Relaxed structures from a DFT study of these cases:
- (cyclopentadienyl)trimethoxohafnium adsorbed on a full inhibitor layer of (dimethylamino)trimethylsilane (bound by SiMe3(NMe2) + H* → SiC3H9* + C2H7N; 2.5 per nm²) on amorphous HfO2 with 6.7 OH per nm²
- the reaction O-H* + HfCp(OMe)3 → O-Hf(C5H5)(OMe)2* + MeOH (HfCp(OMe)3 = (cyclopentadienyl)trimethoxohafnium) at a full inhibitor layer of (dimethylamino)trimethylsilane (bound by SiMe3(NMe2) + H* → SiC3H9* + C2H7N; 2.5 per nm²) on amorphous HfO2 with 6.7 OH per nm²
- the reaction O-[C3H9Si]* + HfCp(OMe)3 → O-Hf(C5H5)(OMe)2* + [C3H9Si]OMe (HfCp(OMe)3 = (cyclopentadienyl)trimethoxohafnium) at a full inhibitor layer of (dimethylamino)trimethylsilane (bound by SiMe3(NMe2) + H* → SiC3H9* + C2H7N; 2.5 per nm²) on amorphous HfO2 with 6.7 OH per nm²
- the reaction O-H* + HfCp(OMe)3 → O-Hf(OMe)3* + CpH (HfCp(OMe)3 = (cyclopentadienyl)trimethoxohafnium) at a full inhibitor layer of (dimethylamino)trimethylsilane (bound by SiMe3(NMe2) + H* → SiC3H9* + C2H7N; 2.5 per nm²) on amorphous HfO2 with 6.7 OH per nm²
- (cyclopentadienyl)trimethoxohafnium adsorbed on a full inhibitor layer of (dimethylamino)trimethylsilane (bound by SiMe3(NMe2) + H* → SiC3H9* + C2H7N; 2.5 per nm²), less one molecule per cell, on amorphous HfO2 with 6.7 OH per nm²
- the reaction O-H* + HfCp(OMe)3 → O-Hf(C5H5)(OMe)2* + MeOH (HfCp(OMe)3 = (cyclopentadienyl)trimethoxohafnium) at a full inhibitor layer of (dimethylamino)trimethylsilane (bound by SiMe3(NMe2) + H* → SiC3H9* + C2H7N; 2.5 per nm²), less one molecule per cell, on amorphous HfO2 with 6.7 OH per nm²
- the reaction O-H* + HfCp(OMe)3 → O-Hf(OMe)3* + CpH (HfCp(OMe)3 = (cyclopentadienyl)trimethoxohafnium) at a full inhibitor layer of (dimethylamino)trimethylsilane (bound by SiMe3(NMe2) + H* → SiC3H9* + C2H7N; 2.5 per nm²), less one molecule per cell, on amorphous HfO2 with 6.7 OH per nm²
- the reaction O-[C3H9Si]* + HfCp(OMe)3 → O-Hf(C5H5)(OMe)2* + [C3H9Si]OMe (HfCp(OMe)3 = (cyclopentadienyl)trimethoxohafnium) at a full inhibitor layer of (dimethylamino)trimethylsilane (bound by SiMe3(NMe2) + H* → SiC3H9* + C2H7N; 2.5 per nm²), less one molecule per cell, on amorphous HfO2 with 6.7 OH per nm²

They can include metastable forms and reference structures, such as a clean host or a free molecule. Learned potentials proposed many of the starting structures, and made any amorphous part.

A slab (C14H44Hf29O66Si2), relaxed in r2SCAN+rVV10 with the first 49 atoms held:
155
Lattice="11.0452 0 0 -0.3012 10.8186 0 0 0 30" pbc="T T F"
H 3.936 6.808 6
O 4.147 7.473 6.655
H 0.503 1.544 7.021
H 2.618 3.776 7.005
O 1.034 0.885 7.479
O 1.971 3.436 7.627
H 6.892 8.544 7.691
O 1.544 9.102 7.87
O 9.528 8.735 8.066
Hf 3.057 7.979 8.209
H 4.377 10.627 8.22
O 2.018 6.307 8.3
O 4.565 9.685 8.312
O 6.901 8.257 8.61
Hf -0.088 9.996 8.559
O 10.165 4.413 8.75
Hf 2.333 1.742 8.914
O 4.261 1.958 8.916
Hf 1.026 4.792 8.981
H 6.879 6.044 8.958
O 9.872 0.572 9.287
O 6.962 5.309 9.578
O 7.571 2.533 9.751
Hf 8.725 8.243 9.782
O 1.72 0.124 9.932
Hf 5.617 9.168 10.042
O 1.548 3.061 10.13
Hf 8.717 4.309 10.109
O 3.958 7.954 10.117
Hf 5.618 2.347 10.356
O 9.403 6.454 10.389
O 10.53 9.066 10.431
O 5.564 0.263 10.567
Hf 8.797 1.012 10.78
O 7.66 9.826 10.836
O 0.983 5.385 10.872
O 5.046 4.194 10.951
O 6.887 7.56 10.973
O 9.74 2.813 11.216
Hf 6.206 5.764 11.69
O 1.466 8.172 11.661
Hf 0.733 10.249 11.7
Hf -0.152 6.857 11.828
Hf 0.517 3.438 11.92
O 7.726 4.499 11.956
O 4.279 2.079 12.061
O 6.846 1.814 12.203
Hf 3.387 7.977 12.179
O 5.192 9.052 12.168
O 9.967 0.189 12.247
O 1.004 1.496 12.339
O 4.179 6.127 12.352
Hf 5.194 0.301 12.645
O 10.271 5.051 12.578
O 2.789 10.184 12.554
Hf 4.027 3.959 12.801
O 9.382 8.107 12.8
Hf 7.361 8.706 12.779
O 2.052 4.064 13.14
O 6.734 6.896 13.487
Hf 7.46 3.131 13.617
O 5.793 4.306 13.61
O 6.701 10.457 13.593
O 0.446 9.896 13.709
O 0.369 6.885 13.911
Hf 10.76 1.071 13.964
O -0.088 3.165 14.164
O 2.988 8.103 14.249
O 8.83 1.729 14.371
O 4.463 0.038 14.538
Hf 10.206 5.159 14.555
O 3.811 2.826 14.747
Hf 10.133 8.591 14.729
Hf 2.234 10.074 14.727
O 8.268 4.694 14.84
O 7.914 8.736 14.914
O 1.542 1.241 15.046
H 5.719 4.892 14.983
O 6.492 1.906 15.062
Hf 1.831 3.358 15.072
O 3.193 5.247 15.172
Hf 7.914 0.139 15.303
O 9.632 10.507 15.275
Hf 7.434 6.666 15.398
Hf 1.875 6.822 15.377
O 9.469 6.822 15.617
O 0.721 5.047 15.789
Hf 4.74 1.51 15.889
O 5.817 5.336 15.901
O 0.964 8.64 15.864
O 3.019 10.813 16.684
O 6.272 0.157 16.867
H 10.39 2.88 16.896
Hf 4.13 4.87 16.949
H 5.663 10.068 17.011
H 0.197 1.338 17.061
O 2.454 3.483 17.13
O 6.823 7.448 17.142
O 2.839 6.601 17.249
H 2.615 0.223 17.298
O 4.929 2.953 17.426
H 8.388 3.944 17.391
H 9.25 8.624 17.399
O 8.261 10.43 17.5
C 10.953 2.249 17.59
H 10.308 10.056 17.6
H 6.253 6.873 17.671
H 5.846 2.883 17.805
C 9.356 9.603 17.879
H 2.856 7.132 18.048
O 7.287 2.476 18.318
Si 1.386 3.089 18.34
H 10.271 1.957 18.392
C 7.966 3.717 18.374
H 7.261 4.51 18.635
H 0.403 5.335 18.576
O 4.892 5.595 18.661
H 4.134 10.497 18.79
Hf 7.466 0.602 18.903
H 5.99 8.562 18.943
H 9.346 9.429 18.959
H 8.768 3.682 19.117
H 2.029 0.841 19.244
C 0.891 4.633 19.256
H 3.324 2.03 19.424
C 2.244 1.885 19.493
C 4.927 10.436 19.523
C 5.888 9.399 19.618
H 1.761 5.132 19.691
O 9.065 0.998 19.919
H 7.3 6.911 19.878
H 0.201 4.399 20.072
Si 5.076 5.802 20.272
H 3.822 7.971 20.317
C 5.501 0.563 20.537
H 1.946 2.027 20.535
H 10.826 0.23 20.639
H 4.944 1.465 20.732
C 6.841 6.308 20.664
C 6.749 9.705 20.697
H 5.52 3.452 20.814
H 7.461 5.417 20.796
H 2.822 6.635 20.909
C 3.833 7.052 20.906
C 9.945 0.791 20.974
H 3.79 3.784 21.005
H 7.603 9.125 21.012
C 4.792 4.187 21.166
C 6.628 0.115 21.258
H 10.291 1.749 21.377
H 6.88 6.876 21.596
H 9.473 0.229 21.79
H 4.067 7.341 21.934
H 7.1 0.634 22.079
H 4.936 4.307 22.244

A slab (C14H44Hf29O66Si2), relaxed in r2SCAN+rVV10 with the first 49 atoms held:
155
Lattice="11.0452 0 0 -0.3012 10.8186 0 0 0 30" pbc="T T F"
H 3.936 6.808 6
O 4.147 7.473 6.655
H 0.503 1.544 7.021
H 2.618 3.776 7.005
O 1.034 0.885 7.479
O 1.971 3.436 7.627
H 6.892 8.544 7.691
O 1.544 9.102 7.87
O 9.528 8.735 8.066
Hf 3.057 7.979 8.209
H 4.377 10.627 8.22
O 2.018 6.307 8.3
O 4.565 9.685 8.312
O 6.901 8.257 8.61
Hf -0.088 9.996 8.559
O 10.165 4.413 8.75
Hf 2.333 1.742 8.914
O 4.261 1.958 8.916
Hf 1.026 4.792 8.981
H 6.879 6.044 8.958
O 9.872 0.572 9.287
O 6.962 5.309 9.578
O 7.571 2.533 9.751
Hf 8.725 8.243 9.782
O 1.72 0.124 9.932
Hf 5.617 9.168 10.042
O 1.548 3.061 10.13
Hf 8.717 4.309 10.109
O 3.958 7.954 10.117
Hf 5.618 2.347 10.356
O 9.403 6.454 10.389
O 10.53 9.066 10.431
O 5.564 0.263 10.567
Hf 8.797 1.012 10.78
O 7.66 9.826 10.836
O 0.983 5.385 10.872
O 5.046 4.194 10.951
O 6.887 7.56 10.973
O 9.74 2.813 11.216
Hf 6.206 5.764 11.69
O 1.466 8.172 11.661
Hf 0.733 10.249 11.7
Hf -0.152 6.857 11.828
Hf 0.517 3.438 11.92
O 7.726 4.499 11.956
O 4.279 2.079 12.061
O 6.846 1.814 12.203
Hf 3.387 7.977 12.179
O 5.192 9.052 12.168
O 9.969 0.189 12.246
O 1.006 1.498 12.341
O 4.181 6.128 12.353
Hf 5.193 0.301 12.646
O 10.269 5.051 12.577
O 2.789 10.184 12.554
Hf 4.027 3.957 12.801
O 9.381 8.108 12.799
Hf 7.36 8.703 12.78
O 2.052 4.066 13.14
O 6.734 6.892 13.486
Hf 7.459 3.132 13.616
O 5.793 4.304 13.611
O 6.704 10.457 13.593
O 0.445 9.895 13.708
O 0.369 6.885 13.91
Hf 10.76 1.071 13.964
O -0.088 3.165 14.163
O 2.988 8.103 14.248
O 8.829 1.73 14.37
O 4.463 0.038 14.538
Hf 10.206 5.158 14.554
O 3.808 2.824 14.746
Hf 10.131 8.589 14.728
Hf 2.233 10.075 14.727
O 8.268 4.693 14.842
O 7.91 8.732 14.916
O 1.541 1.24 15.046
H 5.715 4.891 14.986
O 6.491 1.906 15.062
Hf 1.831 3.359 15.071
O 3.193 5.247 15.175
Hf 7.912 0.141 15.302
O 9.629 10.506 15.272
Hf 7.436 6.662 15.401
Hf 1.873 6.823 15.377
O 9.471 6.822 15.616
O 0.721 5.046 15.787
Hf 4.74 1.511 15.889
O 5.814 5.334 15.904
O 0.963 8.64 15.863
O 3.021 10.812 16.682
O 6.272 0.159 16.867
H 10.375 2.887 16.881
H 0.169 1.337 17.046
Hf 4.125 4.869 16.952
H 5.657 10.073 17.012
O 2.448 3.48 17.129
O 6.837 7.432 17.153
H 2.619 0.216 17.3
O 2.83 6.599 17.252
O 4.922 2.951 17.429
H 8.379 3.949 17.4
H 9.216 8.612 17.453
O 8.266 10.44 17.503
C 10.934 2.251 17.574
H 10.308 10.032 17.55
H 6.262 6.858 17.679
H 5.84 2.879 17.811
C 9.359 9.61 17.883
H 2.848 7.13 18.05
O 7.275 2.479 18.325
Si 1.375 3.074 18.331
H 10.252 1.966 18.379
C 7.952 3.722 18.382
H 7.244 4.514 18.638
H 0.423 5.33 18.591
O 4.888 5.606 18.659
H 4.135 10.48 18.782
Hf 7.466 0.603 18.905
H 6.008 8.558 18.92
H 9.386 9.493 18.971
H 8.75 3.69 19.129
H 1.98 0.807 19.211
C 0.889 4.609 19.267
H 3.303 1.968 19.39
C 2.222 1.844 19.466
C 4.928 10.419 19.514
C 5.898 9.389 19.603
H 1.76 5.087 19.724
O 9.059 1.007 19.926
H 7.278 6.887 19.926
H 0.182 4.373 20.068
Si 5.043 5.793 20.275
H 3.898 8.014 20.404
C 5.493 0.541 20.537
H 1.935 1.983 20.512
H 10.801 0.212 20.665
H 4.928 1.436 20.739
C 6.805 6.284 20.704
C 6.754 9.693 20.686
H 5.453 3.431 20.781
H 7.418 5.39 20.844
H 2.778 6.693 20.777
C 3.804 7.049 20.905
C 9.938 0.81 20.985
H 3.724 3.778 20.956
H 7.611 9.115 20.998
C 4.728 4.167 21.139
C 6.623 0.095 21.256
H 10.314 1.772 21.354
H 6.832 6.852 21.637
H 9.452 0.289 21.821
H 3.952 7.228 21.974
H 7.088 0.611 22.084
H 4.859 4.266 22.221

A slab (C6H30Hf28O63Si2), relaxed in r2SCAN+rVV10 with the first 49 atoms held:
129
Lattice="11.0452 0 0 -0.3012 10.8186 0 0 0 30" pbc="T T F"
H 3.936 6.808 6
O 4.147 7.473 6.655
H 0.503 1.544 7.021
H 2.618 3.776 7.005
O 1.034 0.885 7.479
O 1.971 3.436 7.627
H 6.892 8.544 7.691
O 1.544 9.102 7.87
O 9.528 8.735 8.066
Hf 3.057 7.979 8.209
H 4.377 10.627 8.22
O 2.018 6.307 8.3
O 4.565 9.685 8.312
O 6.901 8.257 8.61
Hf -0.088 9.996 8.559
O 10.165 4.413 8.75
Hf 2.333 1.742 8.914
O 4.261 1.958 8.916
Hf 1.026 4.792 8.981
H 6.879 6.044 8.958
O 9.872 0.572 9.287
O 6.962 5.309 9.578
O 7.571 2.533 9.751
Hf 8.725 8.243 9.782
O 1.72 0.124 9.932
Hf 5.617 9.168 10.042
O 1.548 3.061 10.13
Hf 8.717 4.309 10.109
O 3.958 7.954 10.117
Hf 5.618 2.347 10.356
O 9.403 6.454 10.389
O 10.53 9.066 10.431
O 5.564 0.263 10.567
Hf 8.797 1.012 10.78
O 7.66 9.826 10.836
O 0.983 5.385 10.872
O 5.046 4.194 10.951
O 6.887 7.56 10.973
O 9.74 2.813 11.216
Hf 6.206 5.764 11.69
O 1.466 8.172 11.661
Hf 0.733 10.249 11.7
Hf -0.152 6.857 11.828
Hf 0.517 3.438 11.92
O 7.726 4.499 11.956
O 4.279 2.079 12.061
O 6.846 1.814 12.203
Hf 3.387 7.977 12.179
O 5.192 9.052 12.168
O 9.967 0.177 12.261
O 4.181 6.122 12.35
O 0.997 1.492 12.35
Hf 5.16 0.298 12.631
O 10.289 5.043 12.598
O 2.787 10.188 12.551
Hf 7.385 8.702 12.741
Hf 4.046 3.955 12.825
O 9.407 8.104 12.79
O 2.077 3.994 13.154
O 6.752 6.895 13.472
O 6.704 10.469 13.478
Hf 7.489 3.15 13.592
O 5.81 4.311 13.62
O 0.446 9.913 13.731
O 0.378 6.884 13.919
Hf 10.788 1.071 13.994
O -0.056 3.163 14.213
O 3.001 8.109 14.238
O 8.863 1.747 14.277
O 4.471 0.055 14.532
Hf 10.23 5.162 14.582
Hf 10.146 8.613 14.748
O 8.289 4.708 14.826
O 7.943 8.776 14.837
Hf 2.249 10.084 14.756
O 3.877 2.794 14.887
O 6.544 1.895 15.037
H 5.788 4.892 14.977
Hf 7.899 0.152 15.139
O 1.56 1.233 15.081
Hf 1.875 3.343 15.116
O 3.219 5.224 15.129
Hf 7.434 6.71 15.372
Hf 1.907 6.82 15.368
O 9.62 10.534 15.397
O 9.468 6.852 15.625
O 0.758 5.049 15.813
O 5.876 5.346 15.896
O 0.99 8.637 15.866
Hf 4.863 1.42 15.96
O 3.095 10.764 16.696
O 6.211 10.812 16.696
Hf 4.181 4.844 16.908
O 6.668 7.696 16.95
H 6.079 9.901 17.011
H 10.473 2.851 17.232
O 2.518 3.489 17.18
O 2.949 6.615 17.185
H 2.768 0.05 17.416
H 0.277 1.314 17.445
O 5.096 2.93 17.455
H 6.107 7.179 17.539
C 0.031 2.262 17.932
H 5.93 3.048 17.92
H 2.989 7.163 17.972
Si 1.543 3.202 18.5
H 0.472 5.424 18.556
O 4.903 5.514 18.638
H 10.438 2.04 18.792
H 4.416 8.515 19.153
C 1.033 4.82 19.271
H 2.776 1.2 19.352
H 7.316 7.326 19.505
H 1.902 5.398 19.592
C 2.528 2.197 19.725
H 3.471 2.7 19.952
H 3.068 7.74 20.015
C 4.151 7.906 20.024
Si 5.119 6.296 20.057
H 0.406 4.651 20.15
H 7.523 5.753 20.279
C 6.932 6.672 20.292
H 1.98 2.071 20.662
H 4.363 8.509 20.91
H 7.107 7.163 21.253
H 3.452 4.998 21.379
H 5.061 4.286 21.503
C 4.515 5.232 21.468
H 4.665 5.733 22.428

A slab (C14H44Hf29O66Si2), relaxed in r2SCAN+rVV10 with the first 49 atoms held:
155
Lattice="11.0452 0 0 -0.3012 10.8186 0 0 0 30" pbc="T T F"
H 3.936 6.808 6
O 4.147 7.473 6.655
H 0.503 1.544 7.021
H 2.618 3.776 7.005
O 1.034 0.885 7.479
O 1.971 3.436 7.627
H 6.892 8.544 7.691
O 1.544 9.102 7.87
O 9.528 8.735 8.066
Hf 3.057 7.979 8.209
H 4.377 10.627 8.22
O 2.018 6.307 8.3
O 4.565 9.685 8.312
O 6.901 8.257 8.61
Hf -0.088 9.996 8.559
O 10.165 4.413 8.75
Hf 2.333 1.742 8.914
O 4.261 1.958 8.916
Hf 1.026 4.792 8.981
H 6.879 6.044 8.958
O 9.872 0.572 9.287
O 6.962 5.309 9.578
O 7.571 2.533 9.751
Hf 8.725 8.243 9.782
O 1.72 0.124 9.932
Hf 5.617 9.168 10.042
O 1.548 3.061 10.13
Hf 8.717 4.309 10.109
O 3.958 7.954 10.117
Hf 5.618 2.347 10.356
O 9.403 6.454 10.389
O 10.53 9.066 10.431
O 5.564 0.263 10.567
Hf 8.797 1.012 10.78
O 7.66 9.826 10.836
O 0.983 5.385 10.872
O 5.046 4.194 10.951
O 6.887 7.56 10.973
O 9.74 2.813 11.216
Hf 6.206 5.764 11.69
O 1.466 8.172 11.661
Hf 0.733 10.249 11.7
Hf -0.152 6.857 11.828
Hf 0.517 3.438 11.92
O 7.726 4.499 11.956
O 4.279 2.079 12.061
O 6.846 1.814 12.203
Hf 3.387 7.977 12.179
O 5.192 9.052 12.168
O 9.924 0.187 12.278
O 0.973 1.484 12.339
O 4.183 6.13 12.359
O 10.279 5.046 12.582
O 2.771 10.194 12.563
Hf 5.196 0.323 12.674
Hf 7.385 8.715 12.745
Hf 4.045 3.94 12.839
O 9.395 8.107 12.811
O 2.071 4.022 13.158
O 6.788 6.878 13.451
O 6.722 10.454 13.524
Hf 7.455 3.13 13.598
O 5.806 4.358 13.633
O 0.418 9.901 13.719
O 0.382 6.866 13.912
Hf 10.738 1.069 13.989
O -0.071 3.16 14.174
O 2.985 8.1 14.245
O 8.829 1.774 14.401
Hf 10.253 5.142 14.561
O 4.174 10.812 14.559
Hf 2.235 10.085 14.73
O 6.397 1.871 14.836
O 3.835 2.769 14.825
O 8.285 4.73 14.814
Hf 10.138 8.613 14.753
H 5.737 5.003 14.94
O 7.894 8.715 14.908
O 1.515 1.229 15.044
Hf 1.882 3.306 15.1
Hf 7.852 0.161 15.237
O 3.241 5.246 15.162
Hf 7.485 6.645 15.301
Hf 1.888 6.817 15.373
O 9.591 10.515 15.367
O 9.495 6.825 15.626
O 0.767 5.024 15.798
O 5.842 5.481 15.863
O 0.96 8.627 15.864
Hf 4.851 1.394 15.997
O 3.275 0.014 16.646
O 6.53 0.292 16.776
H 10.541 2.588 16.894
Hf 4.177 4.896 16.913
O 2.535 3.48 17.182
O 2.84 6.588 17.247
O 6.909 7.487 17.218
H 2.615 0.228 17.311
H 0.401 1.124 17.271
O 5.133 3.054 17.338
H 9.895 9.134 17.345
H 8.713 3.893 17.525
H 7.217 8.392 17.539
C 0.066 2.08 17.679
H 6.057 2.975 17.663
H 6.239 7.051 17.79
H 2.921 7.168 18.007
O 8.024 9.762 17.959
O 7.596 2.308 18.193
C 9.31 9.255 18.261
Si 1.47 3.087 18.398
C 8.226 3.536 18.439
H 0.266 5.242 18.441
H 10.398 1.863 18.478
O 5.037 5.814 18.529
H 7.488 4.29 18.738
Hf 7.142 0.455 18.788
H 9.242 8.278 18.754
H 9.881 9.935 18.9
H 3.126 10.027 18.949
O 5.156 0.323 18.959
H 8.983 3.467 19.227
C 0.816 4.649 19.176
H 4.594 9.098 19.214
C 4.108 10.064 19.431
H 3.405 1.937 19.485
H 1.632 5.269 19.555
H 1.925 0.999 19.659
C 2.33 2.015 19.67
H 0.157 4.424 20.019
H 5.785 3.368 20.147
H 7.765 6.114 20.062
H 6.931 7.665 20.075
Si 5.281 5.813 20.15
H 9.895 0.954 20.445
C 6.919 6.655 20.493
H 3.951 10.124 20.518
C 8.875 0.693 20.689
H 2.186 2.399 20.683
H 3.854 7.792 20.744
H 8.606 9.286 20.691
C 5.265 4.066 20.807
C 8.06 10.204 20.833
H 4.237 3.708 20.901
H 2.957 6.282 20.917
C 7.831 1.599 21.007
H 7.901 2.675 21.003
C 3.935 6.749 21.053
C 6.703 10.3 21.194
C 6.68 0.855 21.312
H 6.038 9.471 21.381
H 5.707 1.26 21.54
H 7.096 6.748 21.568
H 5.723 4.005 21.797
H 4.141 6.744 22.128

A slab (C13H40Hf29O65Si2), relaxed in r2SCAN+rVV10 with the first 49 atoms held:
149
Lattice="11.0452 0 0 -0.3012 10.8186 0 0 0 30" pbc="T T F"
H 3.936 6.808 6
O 4.147 7.473 6.655
H 0.503 1.544 7.021
H 2.618 3.776 7.005
O 1.034 0.885 7.479
O 1.971 3.436 7.627
H 6.892 8.544 7.691
O 1.544 9.102 7.87
O 9.528 8.735 8.066
Hf 3.057 7.979 8.209
H 4.377 10.627 8.22
O 2.018 6.307 8.3
O 4.565 9.685 8.312
O 6.901 8.257 8.61
Hf -0.088 9.996 8.559
O 10.165 4.413 8.75
Hf 2.333 1.742 8.914
O 4.261 1.958 8.916
Hf 1.026 4.792 8.981
H 6.879 6.044 8.958
O 9.872 0.572 9.287
O 6.962 5.309 9.578
O 7.571 2.533 9.751
Hf 8.725 8.243 9.782
O 1.72 0.124 9.932
Hf 5.617 9.168 10.042
O 1.548 3.061 10.13
Hf 8.717 4.309 10.109
O 3.958 7.954 10.117
Hf 5.618 2.347 10.356
O 9.403 6.454 10.389
O 10.53 9.066 10.431
O 5.564 0.263 10.567
Hf 8.797 1.012 10.78
O 7.66 9.826 10.836
O 0.983 5.385 10.872
O 5.046 4.194 10.951
O 6.887 7.56 10.973
O 9.74 2.813 11.216
Hf 6.206 5.764 11.69
O 1.466 8.172 11.661
Hf 0.733 10.249 11.7
Hf -0.152 6.857 11.828
Hf 0.517 3.438 11.92
O 7.726 4.499 11.956
O 4.279 2.079 12.061
O 6.846 1.814 12.203
Hf 3.387 7.977 12.179
O 5.192 9.052 12.168
O 9.99 0.182 12.234
O 1.023 1.502 12.329
O 4.185 6.128 12.355
O 10.266 5.053 12.578
O 2.818 10.191 12.568
Hf 5.18 0.285 12.663
Hf 4.023 3.947 12.795
O 9.402 8.113 12.792
Hf 7.364 8.706 12.765
O 2.055 4.072 13.139
O 6.754 6.896 13.48
Hf 7.44 3.143 13.615
O 5.781 4.292 13.636
O 6.677 10.441 13.553
O 0.471 9.909 13.701
O 0.386 6.873 13.901
Hf 10.792 1.094 13.95
O -0.078 3.183 14.159
O 8.848 1.762 14.284
O 2.996 8.11 14.256
O 4.491 0.048 14.607
Hf 10.21 5.153 14.558
O 3.809 2.821 14.726
Hf 10.155 8.606 14.722
Hf 2.245 10.07 14.724
O 8.267 4.704 14.842
H 5.69 5.024 14.947
O 7.957 8.759 14.891
O 1.521 1.298 15.034
Hf 1.842 3.378 15.075
Hf 8.014 0.165 15.224
O 6.501 1.77 15.212
O 3.184 5.268 15.177
O 9.705 10.533 15.285
Hf 7.489 6.715 15.409
Hf 1.857 6.834 15.371
O 9.518 6.836 15.611
O 0.722 5.031 15.818
O 5.786 5.505 15.843
O 0.965 8.646 15.851
Hf 4.662 1.546 15.966
O 3.116 0.078 16.63
H 5.073 9.576 16.698
Hf 4.155 4.989 16.935
H 10.661 2.656 17.028
H 2.324 0.367 17.093
O 2.605 3.422 17.126
O 8.118 0.184 17.227
O 2.802 6.66 17.25
O 7.016 7.393 17.216
O 5.157 3.181 17.293
H 6.114 3.312 17.445
H 0.274 1.094 17.488
H 9.08 4.327 17.62
H 6.33 6.942 17.724
C 5.1 9.902 17.743
O 5.458 0.525 17.822
C 0.125 2.118 17.836
H 2.782 7.207 18.038
O 7.653 2.98 18.24
H 5.984 9.437 18.185
H 4.192 9.557 18.235
H 7.623 5.034 18.344
Si 1.656 3.013 18.432
C 8.328 4.2 18.405
Hf 7.253 1.117 18.612
O 4.906 5.734 18.646
H 10.453 2.082 18.661
H 0.56 5.212 18.656
H 2.949 0.981 19.118
C 1.136 4.565 19.322
H 8.833 4.237 19.377
C 2.666 1.933 19.572
H 2.002 5.13 19.675
H 7.055 7.555 19.735
H 3.594 2.447 19.835
H 3.84 8.352 19.996
H 8.313 9.496 19.968
H 0.522 4.325 20.195
Si 5.043 6.174 20.211
C 7.834 10.387 20.345
H 9.819 1.02 20.459
H 2.124 1.722 20.499
C 6.74 6.884 20.537
H 2.728 7.085 20.522
C 8.768 0.814 20.591
H 7.49 6.092 20.601
C 3.747 7.467 20.631
H 5.707 9.768 20.572
C 6.462 10.535 20.656
H 5.465 3.878 20.993
C 6.549 1.047 21.092
C 7.788 1.722 21.059
H 7.954 2.758 21.315
H 3.776 4.306 21.291
C 4.801 4.685 21.316
H 5.598 1.47 21.383
H 6.764 7.437 21.48
H 3.853 7.802 21.667
H 5.043 4.92 22.356

A slab (C6H30Hf28O63Si2), relaxed in r2SCAN+rVV10 with the first 49 atoms held:
129
Lattice="11.0452 0 0 -0.3012 10.8186 0 0 0 30" pbc="T T F"
H 3.936 6.808 6
O 4.147 7.473 6.655
H 0.503 1.544 7.021
H 2.618 3.776 7.005
O 1.034 0.885 7.479
O 1.971 3.436 7.627
H 6.892 8.544 7.691
O 1.544 9.102 7.87
O 9.528 8.735 8.066
Hf 3.057 7.979 8.209
H 4.377 10.627 8.22
O 2.018 6.307 8.3
O 4.565 9.685 8.312
O 6.901 8.257 8.61
Hf -0.088 9.996 8.559
O 10.165 4.413 8.75
Hf 2.333 1.742 8.914
O 4.261 1.958 8.916
Hf 1.026 4.792 8.981
H 6.879 6.044 8.958
O 9.872 0.572 9.287
O 6.962 5.309 9.578
O 7.571 2.533 9.751
Hf 8.725 8.243 9.782
O 1.72 0.124 9.932
Hf 5.617 9.168 10.042
O 1.548 3.061 10.13
Hf 8.717 4.309 10.109
O 3.958 7.954 10.117
Hf 5.618 2.347 10.356
O 9.403 6.454 10.389
O 10.53 9.066 10.431
O 5.564 0.263 10.567
Hf 8.797 1.012 10.78
O 7.66 9.826 10.836
O 0.983 5.385 10.872
O 5.046 4.194 10.951
O 6.887 7.56 10.973
O 9.74 2.813 11.216
Hf 6.206 5.764 11.69
O 1.466 8.172 11.661
Hf 0.733 10.249 11.7
Hf -0.152 6.857 11.828
Hf 0.517 3.438 11.92
O 7.726 4.499 11.956
O 4.279 2.079 12.061
O 6.846 1.814 12.203
Hf 3.387 7.977 12.179
O 5.192 9.052 12.168
O 9.966 0.176 12.261
O 4.181 6.122 12.349
O 0.996 1.492 12.35
Hf 5.163 0.299 12.63
O 10.289 5.044 12.599
O 2.786 10.187 12.551
Hf 7.385 8.702 12.742
Hf 4.045 3.956 12.823
O 9.408 8.104 12.791
O 2.076 3.992 13.152
O 6.751 6.896 13.472
O 6.705 10.47 13.479
Hf 7.491 3.15 13.591
O 5.811 4.31 13.615
O 0.445 9.913 13.732
O 0.379 6.884 13.923
Hf 10.786 1.071 13.994
O -0.058 3.164 14.212
O 3 8.11 14.241
O 8.862 1.745 14.275
O 4.47 0.059 14.529
Hf 10.232 5.162 14.584
Hf 10.146 8.612 14.75
O 8.291 4.706 14.828
O 7.944 8.777 14.837
Hf 2.25 10.083 14.754
O 3.878 2.799 14.884
O 6.543 1.897 15.038
H 5.795 4.884 14.965
Hf 7.899 0.152 15.141
O 1.558 1.236 15.081
Hf 1.873 3.341 15.114
O 3.219 5.229 15.122
Hf 7.431 6.71 15.375
Hf 1.905 6.822 15.375
O 9.62 10.535 15.399
O 9.466 6.852 15.628
O 0.76 5.047 15.816
O 5.881 5.334 15.887
O 0.989 8.638 15.868
Hf 4.86 1.422 15.959
O 3.094 10.769 16.689
O 6.207 10.817 16.695
Hf 4.185 4.836 16.892
O 6.659 7.689 16.945
H 6.073 9.91 17.02
O 2.529 3.468 17.177
O 2.941 6.592 17.194
H 10.424 3.063 17.266
H 2.765 0.068 17.405
H 0.125 1.457 17.37
O 5.115 2.937 17.454
H 6.067 7.219 17.545
H 5.998 3.058 17.819
C -0.044 2.393 17.911
H 3.007 7.096 18.008
Si 1.55 3.176 18.494
O 4.925 5.576 18.597
H 7.72 4.337 18.686
H 0.714 5.485 18.704
H 10.372 2.164 18.777
H 2.415 0.966 19.297
C 1.208 4.779 19.375
H 7.365 7.408 19.483
C 2.451 2.004 19.638
H 3.503 2.284 19.725
H 6.849 3.164 19.705
C 7.225 4.191 19.653
H 2.132 5.239 19.737
Si 5.872 5.466 19.926
H 0.56 4.614 20.24
C 6.671 7.116 20.274
H 7.999 4.278 20.421
H 5.921 7.907 20.362
H 2.01 2.024 20.638
H 4.316 4.012 21.213
H 7.227 7.084 21.215
C 4.827 4.962 21.39
H 4.063 5.714 21.603
H 5.436 4.848 22.29
